Simulation summary

K3Mg3Mn2P8SbZn7 (space group No. 8) (transition: Néel) was studied in HSE06 fit to orders, where its HSE06 Weiss constant from a fit to ordered spin states equals -473 K. Within HSE06 fit to orders, Fe2NiO4 (space group No. 24) (transition: Curie) is found to have a HSE06 Weiss constant from a fit to ordered spin states of -913 K. Within HSE06 fit to orders, Fe2Ga2O8V (space group No. 8) (transition: Néel) is found to have a HSE06 Weiss constant from a fit to ordered spin states of -726 K. Sr2NiIrO6 (space group Fm-3m) (transition: either) was studied in HSE06 fit to orders, where its HSE06 Weiss constant from a fit to ordered spin states equals 224 K.